| formula | space group | system | functional | result |
|---|---|---|---|---|
| non-polar orthorhombic (Pbcn) HfO2 with Ti on 6.25% of the cation sites | - | clamped to the polar phase's (001) plane at 0% biaxial strain, in its own lowest orientation, one quasi-random Hf30Ti2O64 cell | r²SCAN+rVV10 | mean qB(Ti) 2.38 e; mean qB(Hf) 2.74 e; mean qB(O) -1.36 e |
| Ti-alloyed polar Pca2₁ HfO2 with Ti on 12.5% of cation sites | - | polar-phase (111) in-plane lattice, ε∥ = 0%, this phase in its lowest-energy epitaxial orientation, single quasirandom Hf28Ti4O64 supercell | r²SCAN+rVV10 | mean qB(Ti) 2.36 e; mean qB(Hf) 2.73 e; mean qB(O) -1.34 e |
| Ti3SiC2 | P63/mmc | - | r²SCAN | average Bader atomic charge, Ti 1.59 e; average Bader atomic charge, Si -1.03 e; average Bader atomic charge, C -1.88 e |